Computed values

Task: estimate the r2SCAN+U result for Ca1 Co2 Cu1 F8 (Cmmm, #65).
Answer: mean atoms-in-molecules (AIM) charge on Ca 1.69 e, mean atoms-in-molecules (AIM) charge on Cu 1.43 e, mean atoms-in-molecules (AIM) charge on Co 1.56 e and mean atoms-in-molecules (AIM) charge on F -0.78 e

Task: estimate the r2SCAN+U result for Co1 O6 Pd1 Pt2 (Cmmm, #65).
Answer: mean atoms-in-molecules (AIM) charge on Co 1.43 e, mean atoms-in-molecules (AIM) charge on Pd 0.95 e, mean atoms-in-molecules (AIM) charge on Pt 1.60 e and mean atoms-in-molecules (AIM) charge on O -0.93 e

Task: estimate the r2SCAN+rVV10 result for Ag1 Al1 Au2 Te4 (I-42m, #121).
Answer: mean atoms-in-molecules (AIM) charge on Ag 0.12 e, mean atoms-in-molecules (AIM) charge on Au -0.24 e, mean atoms-in-molecules (AIM) charge on Al 1.93 e and mean atoms-in-molecules (AIM) charge on Te -0.39 e

Q: What does r2SCAN give for Pd5AlSb (P4/mmm)?
A: The mean atoms-in-molecules (AIM) charge on Pd is -0.52 e, the mean atoms-in-molecules (AIM) charge on Al is 1.98 e and the mean atoms-in-molecules (AIM) charge on Sb is 0.62 e.

Q: What does r2SCAN give for MgPd3As (C2/m)?
A: The mean atoms-in-molecules (AIM) charge on Mg is 1.62 e, the mean atoms-in-molecules (AIM) charge on Pd is -0.48 e and the mean atoms-in-molecules (AIM) charge on As is -0.19 e.

Q: What does r2SCAN give for MnNi3Cu (C2)?
A: The mean atoms-in-molecules (AIM) charge on Mn is 0.64 e, the mean atoms-in-molecules (AIM) charge on Ni is -0.17 e and the mean atoms-in-molecules (AIM) charge on Cu is -0.12 e.

Q: What does r2SCAN give for Al4 Ca2 Ir1 Pd1 (Amm2, #38)?
A: The mean atoms-in-molecules (AIM) charge on Ca is 1.38 e, the mean atoms-in-molecules (AIM) charge on Ir is -4.28 e, the mean atoms-in-molecules (AIM) charge on Pd is -3.10 e and the mean atoms-in-molecules (AIM) charge on Al is 1.16 e.

Q: What does r2SCAN+U give for LiCo2P3O10 (P21/m)?
A: The mean atoms-in-molecules (AIM) charge on Li is 0.92 e, the mean atoms-in-molecules (AIM) charge on Co is 1.51 e, the mean atoms-in-molecules (AIM) charge on P is 3.88 e and the mean atoms-in-molecules (AIM) charge on O is -1.56 e.

Task: estimate the r2SCAN result for O6 Os1 Sr3 (P-1, #2).
Answer: mean atoms-in-molecules (AIM) charge on Sr 1.61 e, mean atoms-in-molecules (AIM) charge on Os 2.57 e and mean atoms-in-molecules (AIM) charge on O -1.23 e

Q: What does r2SCAN+U give for rhombohedral FeF3?
A: The mean atoms-in-molecules (AIM) charge on Fe is 2.18 e and the mean atoms-in-molecules (AIM) charge on F is -0.73 e.

Task: estimate the r2SCAN result for Ga3Bi (P4mm).
Answer: mean atoms-in-molecules (AIM) charge on Ga -0.01 e and mean atoms-in-molecules (AIM) charge on Bi 0.04 e

Task: estimate the r2SCAN+rVV10 result for K4VP2S9 (Pna21).
Answer: mean atoms-in-molecules (AIM) charge on K 0.84 e, mean atoms-in-molecules (AIM) charge on V 1.60 e, mean atoms-in-molecules (AIM) charge on P 1.69 e and mean atoms-in-molecules (AIM) charge on S -0.93 e